Calculated properties

compound	system	functional	remark	result
Ru(0001), with a quarter layer of O in hcp hollows (2×2)	C atom (bonded to 3 H and Hf) of intact adsorbed HfCp2Me2, coverage 0.99 per nm²	RPBE ΔSCF on r2SCAN+rVV10 geometries	its lab check passed, but had no case like this; at best metastable, as a reacted form is lower; the hole is probably overscreened in this small cell	C 1s XPS peak position on a Fermi-referenced binding-energy scale calibrated with one measured line 283.76 eV
pristine (0001) facet of α-phase Al₂O₃	C atom (bonded to H, 2 C and Ru; one of 10 alike) of intact adsorbed RuCp2, adsorbed at an areal density of 0.73/nm²	r2SCAN ΔSCF on r2SCAN+rVV10 geometries	its lab check passed, but had no case like this	C 1s XPS peak position on a binding-energy scale zeroed at the adsorbate-free surface's vacuum level and calibrated with one measured line 290.35 eV
α-cristobalite SiO₂(101) slab with single (Q3) silanols at a coverage of 4.9 nm⁻²	C atom (in C5H13O2Si; bonded to 2 H, C and Si) of the adsorbed product of the step O-H* + Si(nPr)(OMe)3 → O-Si(nPr)(OMe)2* + MeOH, adsorbed at an areal density of 0.61/nm²	HSE06 ΔSCF on r2SCAN+rVV10 geometries	its lab check passed, but had no case like this; the product may have lower forms	C 1s XPS peak position on a binding-energy scale zeroed at the adsorbate-free surface's vacuum level and calibrated with one measured line 290.27 eV
Ir(111) slab with a p(2×2) array of O adatoms in threefold fcc positions (¼ monolayer)	C atom (bonded to 3 H and Si; one of 3 alike) of intact adsorbed SiMe3(OMe), adsorbed at an areal density of 0.98/nm²	RPBE ΔSCF on r2SCAN+rVV10 geometries	its lab check passed, but had no case like this; a bond of the surface opens; the hole is probably overscreened in this small cell	C 1s XPS peak position on a Fermi-referenced binding-energy scale calibrated with one measured line 284.52 eV
diamond(111), with one H on each top C atom	surface C atom (bonded to 4 C; 0.5 Å below the surface's top heavy atom; one of 16 alike)	HSE06 ΔSCF on r2SCAN+rVV10 geometries	-	C 1s ionization potential (IP, relative to vacuum, aligned to one experimental line) 288.42 eV; C 1s chemical shift referenced to the substrate's own C 1s line 0.19 eV
uncovered (110) face of tantalum	C atom (in C2H5O; bonded to 2 H, O and C) of reacted EtOH (split into C2H5O (on Ta) and H (on Ta)), adsorbed at an areal density of 0.81/nm²	r2SCAN ΔSCF on r2SCAN+rVV10 geometries	other products may be lower	C 1s XPS peak position on a Fermi-referenced binding-energy scale calibrated with one measured line 286.35 eV
(111) face of TiN with a full O adlayer, one-third H-capped, occupying the positions of the missing next N layer	C atom (in C7H18NSi, which has no bond to the surface; bonded to 3 H and Si; C-Si 1.85 Å; one of 2 alike) of reacted trimethyl(pyrrolidino)silane (turned into C7H18NSi (with H from the slab, with no bond to the surface)), adsorbed at an areal density of 1.08/nm²	PBEsol ΔSCF on r2SCAN+rVV10 geometries	its lab check passed, but had no case like this; an idealized termination; other products may be lower; the hole is probably overscreened in this small cell; a charge-transfer final state, so the main line may lie higher	C 1s XPS peak position on a Fermi-referenced binding-energy scale calibrated with one measured line 285.73 eV
clean NiAl(110) slab	C atom (bonded to 3 H and N; C-N 1.48 Å; one of 5 alike) of intact adsorbed Al(NMe2)3, adsorbed at an areal density of 1.08/nm²	r2SCAN ΔSCF on r2SCAN+rVV10 geometries	its lab check passed, but had no case like this	C 1s XPS peak position on a Fermi-referenced binding-energy scale calibrated with one measured line 285.38 eV
Si₃N₄(0001) (β phase, NH₂: 6.0 nm⁻², NH: 6.0 nm⁻²)	C atom (in C6H18N3Sn; bonded to 3 H and N; one of 6 alike) of the adsorbed product of the step N-H* + Sn(NMe2)4 → N-Sn(NMe2)3* + HNMe2, adsorbed at an areal density of 0.67/nm²	r2SCAN ΔSCF on r2SCAN+rVV10 geometries	its lab check passed, but had no case like this; the product may have lower forms	C 1s XPS peak position on a binding-energy scale zeroed at the adsorbate-free surface's vacuum level and calibrated with one measured line 290.01 eV
uncovered (111) face of copper	C atom (bonded to O and Co, and to Cu of the surface; one of 2 alike) of intact adsorbed CoCp(CO)2, adsorbed at an areal density of 1.14/nm²	RPBE ΔSCF on r2SCAN+rVV10 geometries	its lab check passed, but had no case like this	C 1s XPS peak position on a Fermi-referenced binding-energy scale calibrated with one measured line 285.83 eV
Si(100)-(2×1) with two H atoms per dimer, one at each end	C atom (in C6H18N3Sn; bonded to 3 H and N; one of 6 alike) of reacted Sn(NMe2)4 (split into C6H18N3Sn (on Si) and C2H6N (on Si)), adsorbed at an areal density of 0.85/nm²	HSE06 ΔSCF on r2SCAN+rVV10 geometries	its lab check passed, but had no case like this; other products may be lower	C 1s XPS peak position on a binding-energy scale zeroed at the adsorbate-free surface's vacuum level and calibrated with one measured line 290.04 eV
TiN(001)/m-HfO₂(010)/TiN(001) (+3.7 O/nm²)	added C atom (bonded to 5 Ti at 2.08 to 2.13 Å; in the electrode's outer plane) at C on N's site (in the electrode's outer plane) in a stack	LAK ΔSCF on r2SCAN geometries	atoms' shifts narrowly missed their lab check; one small model of the interface; the oxide's binding energies are probably too high	Fermi-level-referenced C 1s binding energy (calibrated with one measured line) 281.82 eV
bare RuAl(110)	C atom (bonded to O and 2 C, and to Ru of the surface; one of 2 alike) of intact adsorbed hexafluoroacetylacetone (enol), coverage 1.00 per nm²	RPBE ΔSCF on r2SCAN+rVV10 geometries	its lab check passed, but had no case like this	C 1s XPS peak position on a Fermi-referenced binding-energy scale calibrated with one measured line 285.74 eV
bare monoclinic HfO2(-111)	C atom (in C2H6N; bonded to 3 H and N; one of 2 alike) of the adsorbed product of the step HfCp(NMe2)3 → Hf(C5H5)(NMe2)2* + NMe2*, coverage 0.76 per nm²	PBEsol ΔSCF on r2SCAN+rVV10 geometries	its lab check passed, but had no case like this; the product may have lower forms	C 1s XPS peak position on a binding-energy scale zeroed at the adsorbate-free surface's vacuum level and calibrated with one measured line 289.96 eV
uncovered (110) face of molybdenum	C atom (bonded to 3 C) of intact adsorbed Pt(MeCp)Me3, adsorbed at an areal density of 0.89/nm²	PBEsol ΔSCF on r2SCAN+rVV10 geometries	its lab check passed, but had no case like this; partly dissociated, with a bond stretched by over 18%	C 1s XPS peak position on a Fermi-referenced binding-energy scale calibrated with one measured line 283.99 eV
uncovered (111) face of rhodium	C atom (bonded to 3 H and N; one of 6 alike) of intact adsorbed ZrCp(NMe2)3, adsorbed at an areal density of 1.01/nm²	PBEsol ΔSCF on r2SCAN+rVV10 geometries	its lab check passed, but had no case like this	C 1s XPS peak position on a Fermi-referenced binding-energy scale calibrated with one measured line 285.30 eV